{"formula": "Tl6AsPO8", "sg": "P3", "xc": "DFT-LDA", "electron effective mass [m₀]": 0.45}
{"formula": "CoC4N2H4Cl2", "sg": "Cmmm", "case": "isolated sheet, 1 monolayer", "xc": "rVV10", "total magnetic moment per atom [μ_B/atom]": 0.08}
{"formula": "BaTiO3", "sg": "Amm2", "xc": "vdW-DF-C09", "calculated width of the largest electronic gap close to E_F [eV]": 2.241, "calculated energy gap between occupied and unoccupied states [eV]": 2.241, "measured": "BaTiO3 (tetragonal, P4mm): band gap = 3.2 eV"}
{"formula": "Ti2NbIn", "sg": "Fm-3m", "case": "zirconium on the titanium site, 1 out of 16", "xc": "HSE06 hybrid DFT", "DOS within ~0.4 eV of E_F [states/eV per atom]": 0.718}